Simulation summary

formula & system & method & remark & initial-state O 1s binding-energy shift (relative to its element's mean in the defect-free film) [eV] & initial-state O 1s binding-energy shift (relative to the same atom without the defect) [eV] \\
\hline
amorphous ternary oxide containing gallium and zinc in a mole ratio of 1 to 5 & O atom (bonded to 4 Zn; 2.99 Å from the defect) at an O vacancy holding one H (charge -1; as H on metal; the missing O was bonded to 1 Ga and 2 Zn; nearest metals Zn at 1.8 Å, Zn at 2.1 Å, Zn at 2.7 Å, Zn at 2.7 Å and Ga at 2.9 Å) & r²SCAN & not checked against measurements; a learned potential made the glass; metals trap two of the electrons, and in HSE06 such forms are almost never as stable as charge +1; without the cell's charged background, about 0.2 eV higher per unit of positive charge; with the core hole its sign may differ & -0.43 & -0.04 \\
amorphous ternary oxide containing indium and gallium in a mole ratio of 1 to 1 & O atom (bonded to 2 In and 1 Ga; 3.37 Å from the defect) at interstitial H (charge +1; as a hydroxyl; nearest metals Ga at 2.3 Å, Ga at 2.3 Å, Ga at 2.5 Å, Ga at 2.9 Å and In at 3.2 Å) & r²SCAN & not checked against measurements; a learned potential made the glass; without the cell's charged background, about 0.2 eV higher per unit of positive charge; with the core hole its sign may differ & -0.19 & 0.28 \\